First-principles data

HSE06 predicts that the complex formed by nitrogen on the oxygen site and nitrogen on the oxygen site in theta-Al2O3 (charge +1, spin 1/2, on the O site with 3 Al at a mean 1.79 Å and the O site with 3 Al at a mean 1.79 Å, about C2h symmetry, nucleus: O with 3 Al at 1.73 to 1.91 Å, 3.22 Å from the atom with the most spin, mean of 4 alike) (remark: this charge is never the stable one) has a ¹⁷O principal hyperfine coupling constant (smallest in magnitude) of 0.31 MHz, a ¹⁷O principal hyperfine coupling constant (middle by magnitude) of 0.36 MHz, a principal component of A(¹⁷O) with the largest absolute value of -1.52 MHz and a core-polarization contribution to the ¹⁷O isotropic hyperfine coupling constant of 0.35 MHz.